Simulation summary

compound; symmetry; system; expt.; method; remark; result
trigonal GeSc₂Sb₂Te₇; No. 156; substitutional I on the Te site (ITe) (site 3 of 7), on 1 of 21 sublattice sites; -; LDA; doubtful: it includes the strain energy of another functional's geometry; substitution energy E_sub -0.57 eV
rhombohedral Zn₃Hg₂S₄Se; No. 160; -; -; PET-MAD-S 1.6 (machine-learned potential); -; "elastic tensor component C44 18.87 GPa; Poisson's ratio (Voigt–Reuss–Hill average) 0.343; polycrystalline longitudinal sound velocity 3.957 km/s; isotropic aggregate VS 1.935 km/s; θD from the mean sound velocity 228.6 K"
trigonal Ga₂InPAs₂(112̄0); No. 156; 4.1 Å thick; -; r2SCAN; -; ionization potential 5.55 eV
Pt₃SeS₅; -; two-dimensional crystal; -; PW91; doubtful; electron affinity 4.77 eV
rhombohedral SnNi₂Sc₂Te; No. 160; -; -; PBEsol; -; ΔHf -0.85 eV per atom
hexagonal Sc₂SeTe₂; No. 187; -; -; PET-OMat-S (machine-learned potential); without LO-TO splitting; ω_max(Γ) 296 cm^-1
1T-titanium(IV) selenide; -; two-dimensional crystal, number of layers: 3; -; r²SCAN+D3(BJ)-ATM; -; cleavage energy Ecl 0.34 J/m^2
trigonal AlIn₂As₂Sb(112̄0); No. 156; 6.5 Å thick; -; PBEsol; -; surface energy per unit area 0.54 J/m^2
ScCu3In2O6; C2/m; (010) surface, 14.8 Å film; -; r²SCAN+rVV10; -; electron affinity 3.49 eV
AgAl; R-3m; neutral Ag-on-Al antisite, 32-atom cell; -; LDA; -; average DOS within approximately ±0.4 eV of the Fermi level 0.314 states/eV per atom
Al2Cu; C2/m; (100) surface, 20.1 Å film; bulk Al2Cu (Al2Cu type, I4/mcm): band gap 0 eV (a metal, no gap); r2SCAN; -; theoretical E_gap 0.00 eV
Na3AsS4; I-43m; (001) surface, 7.0 Å film; -; LDA; -; electron affinity 4.19 eV